First-principles data

- pseudomorphic Zn film on Ta(100): rev-vdW-DF2 (remark: the same calculation in r2SCAN+rVV10 missed its lab check on wetting) layer 1 addition energy per atom, relative to the equilibrium bulk metal (negative: wets) -0.75 eV, formation energy per atom of monolayer 2 relative to the unstrained bulk metal -0.09 eV, formation energy per atom of monolayer 3 relative to the unstrained bulk metal -0.02 eV, change in surface energy on adding the first monolayer, relative to the bulk metal -1.11 J/m2, −E_ads per atom for the first monolayer, relative to free atoms (positive = bound) 1.86 eV, energy per film atom to move the first monolayer from on top of the substrate to just below its top layer 1.52 eV
- pseudomorphic Ti on Rh(100): r2SCAN+rVV10 (remark: this method missed its lab check on wetting) layer 1 addition energy per atom, relative to the equilibrium bulk metal (negative: wets) -0.88 eV, formation energy per atom of monolayer 2 relative to the unstrained bulk metal 0.02 eV, formation energy per atom of monolayer 3 relative to the unstrained bulk metal 0.00 eV, change in surface energy on adding the first monolayer, relative to the bulk metal -1.96 J/m2, −E_ads per atom for the first monolayer, relative to free atoms (positive = bound) 5.75 eV, energy per film atom to move the first monolayer from on top of the substrate to just below its top layer -0.95 eV